compound; symmetry; case; method; remark; result; experiment
rubidium tetrahydroborate; -; film with its surfaces parallel to the (001) planes, roughly 10 angstroms thick, using the ordered phase's crystallographic axes, outermost hydrogen atoms replaced by chlorine; HSE06 hybrid DFT; -; theoretical Eg^dir 2.415 eV; -
filled skutterudite CeOs₄P₁₂; -; Si at the P position, substituted fraction x = 1/24; DFT-LDA; doubtful; theoretical energy separation between the highest filled and lowest empty states 0.000 eV; -
cubic barium chloride; Fm3̄m, cubic; (111)-oriented surface, t_film = 8.4 Å; HSE06@PBE; -; conduction band minimum below the vacuum level 1.47 eV; -
chromium monotelluride; -; film with its surfaces parallel to the (101̄0) planes, ~10 Å thick; LDA (VWN); -; theoretical energy gap 0.00 eV; -
zinc-blende boron nitride; -; (110)-oriented surface, t_film = 7.6 Å; RPBE; -; conduction band minimum below the vacuum level 3.94 eV; BN (cubic, F-43m): electron affinity = -0.3 eV
Au₄Ag; R3̄m, rhombohedral; -; PET-OMat-S (machine-learned potential); -; "single-crystal elastic constant C44 9.53 GPa; Poisson's ratio (Hill) 0.458; longitudinal sound velocity vl (polycrystalline) 2.882 km/s; transverse acoustic velocity vT in polycrystalline form 0.802 km/s; θD^el 104.1 K"; -
In₃Al₅P₈; Cm, monoclinic; neutral In interstitial, 32-atom cell, μi = μi(pure element); DFT (PBEsol); -; E_f 4.22 eV; -
alpha-cristobalite silicon dioxide; P4₁2₁2, tetragonal; -; DFT (PBEsol); -; "lattice constant a 5.016 angstrom; c 6.979 angstrom; density ρ 2.272 g/cc; average distance from each atom to its closest neighbor 1.630 angstrom; smallest interatomic separation 1.630 angstrom"; a = 4.97, c = 6.94 Å (low-cristobalite), density = 2.3 g/cm³ (low cristobalite, 296 K)